First-principles data

Calculations on a neutral Al vacancy defect (site 1 of 2) in Ga4Al3Sb7 in P1 (28-site supercell, all Δμ = 0 relative to the elemental phases) with PET-MAD-S 1.6 (machine-learned potential) yield a defect formation energy of 2.6 eV. With DFT-PBEsol, we obtain for a neutral Ge vacancy in Nb6PtGe in Pm-3 (32-atom cell, from the pure elements) a defect formation energy of 3.8 eV. Calculations on a neutral Al antisite on the In site (next to 4 As) in In3AlAs3Sb in Pm (32-site supercell, all Δμ = 0 relative to the elemental phases) with DFT-PBEsol yield a defect formation energy of -0.3 eV. With optB88-vdW, we obtain for a neutral Te vacancy defect in TaMoSe3Te in Pmm2 (24-site supercell, all Δμ = 0 relative to the elemental phases) (remark: doubtful: the cells may differ in a second way, such as a distortion that only some of them made, so their differences needn't come from the stated change) a defect formation energy of 2.1 eV. Calculations on a neutral Ti vacancy defect in TiRhP in P31m (27-site supercell, all Δμ = 0 relative to the elemental phases) with SCAN+rVV10 (remark: doubtful: it includes the strain energy of another functional's geometry) yield a defect formation energy of 3.1 eV. Calculations on a neutral P antisite on the Sb site in Ca2Sc2Sb2P in I4/mmm (35-site supercell, all Δμ = 0 relative to the elemental phases) with DFT (r2SCAN) yield a defect formation energy of 0.1 eV. With DFT-PBEsol, we obtain for a neutral Ba vacancy in Ba2LaFeO6 in Fm-3m (30-atom cell, from the pure elements) (remark: not the ground state) a defect formation energy of 8.1 eV. With DFT (r2SCAN), we obtain for a neutral Bi vacancy defect (site 1 of 2) in BaBiO3 in R3 (30-site supercell, all Δμ = 0 relative to the elemental phases) (remark: doubtful: it includes the strain energy of another functional's geometry) a defect formation energy of 6.4 eV.